Computed values

| compound | symmetry | system | method | remark | ⁹¹Zr hyperfine interaction tensor eigenvalue closest to zero [MHz] | ⁹¹Zr principal hyperfine coupling constant of intermediate magnitude [MHz] | A(⁹¹Zr) principal value (largest in magnitude) [MHz] |
|---|---|---|---|---|---|---|---|
| monoclinic ZrO2 | P2_1/c | (Mg_Zr–C_O) defect complex, charge -1, spin 1/2, on the O site with 3 Zr at a mean 2.09 Å, about C1 symmetry, nucleus: Zr with 6 O at 2.10 to 2.29 Å and 1 C at 2.38 Å, 2.38 Å from the atom with the most spin | HSE06 | this charge is never the stable one; the isotropic part is numerically unsure by about 3 MHz; the isotropic part lacks core polarization | -37.2 | -39.3 | -67.0 |
| ordered Hf0.5Zr0.5O2 | Pc | (N_O–N_O) defect complex, polar orthorhombic phase, Hf and Zr in alternate (001) planes, charge +3, spin 1/2, on the O site with 2 Hf and 1 Zr at a mean 2.11 Å and the O site with 2 Hf and 2 Zr at a mean 2.19 Å, about C1 symmetry, nucleus: Zr with 5 O at 1.97 to 2.20 Å and 2 N at 2.26 to 2.42 Å, 2.42 Å from the atom with the most spin | HSE06 | the isotropic part is numerically unsure by about 3 MHz; the isotropic part lacks core polarization | 3.20 | 25.9 | 27.0 |
| hexagonal La2O3 | - | (O_i–Zr_La) defect complex, charge 0, spin 1/2, about Cs symmetry, nucleus: Zr with 5 O at 2.01 to 2.13 Å, part of the defect, 3.33 Å from the atom with the most spin | HSE06 | this charge is never the stable one; the isotropic part is numerically unsure by about 3 MHz; the isotropic part lacks core polarization | -1.19 | 5.49 | 5.59 |
| zircon (ZrSiO4) | - | (V_O–N_O) defect complex, charge 0, spin 1/2, about Cs symmetry, nucleus: Zr with 1 N at 2.11 Å and 7 O at 2.14 to 2.34 Å, 3.55 Å from the atom with the most spin | HSE06 | this charge is never the stable one; the isotropic part is numerically unsure by about 3 MHz; the isotropic part lacks core polarization | -35.4 | -35.7 | -48.1 |
| monoclinic Ga2O3 | - | (Zr_Ga–Zn_Ga) defect complex, charge +1, spin 1/2, on the Ga site with 4 O at a mean 1.84 Å and the Ga site with 6 O at a mean 2.00 Å, about C1 symmetry, nucleus: Zr with 6 O at 1.97 to 2.21 Å, part of the defect, 4.67 Å from the atom with the most spin | HSE06 | the isotropic part is numerically unsure by about 3 MHz; the isotropic part lacks core polarization | 0.11 | 0.18 | -0.20 |